Simulation summary

a-SiO2 with a surface OH coverage of 4.1 per nm², TiCl4 adsorbed on a full inhibitor layer of acetic acid (bound by AcOH + OH* → C2H3O2* + H2O; 3.4 per nm²), less one molecule per cell,, 1.45 nm² surface unit cell
functional: transition-state theory on HSE06-D3(BJ)//r²SCAN+rVV10
remark: not checked against measurements; one patch of a glass that a learned potential made; the slab has a lower form; with estimated vibrations
molecular desorption activation energy from the local Arrhenius slope at 250 °C: 0.86 eV
base-10 logarithm of the rate constant for desorption of the intact molecule in s⁻¹ at 150 °C: 6.7
base-10 logarithm of the rate constant for desorption of the intact molecule in s⁻¹ at 250 °C: 8.7
base-10 logarithm of the rate constant for desorption of the intact molecule in s⁻¹ at 350 °C: 10.0

a-Si3N4 slab terminated by NH2 (4.3 nm⁻²) and NH (4.3 nm⁻²), trimethoxy(propyl)silane adsorbed, 1.16 nm² surface unit cell
functional: transition-state theory on ωB97M-V//r²SCAN+rVV10
remark: not checked against measurements; one patch of a glass that a learned potential made; the slab has a lower form
molecular desorption activation energy from the local Arrhenius slope at 250 °C: 0.90 eV
base-10 logarithm of the rate constant for desorption of the intact molecule in s⁻¹ at 150 °C: 8.8
base-10 logarithm of the rate constant for desorption of the intact molecule in s⁻¹ at 250 °C: 10.9
base-10 logarithm of the rate constant for desorption of the intact molecule in s⁻¹ at 350 °C: 12.3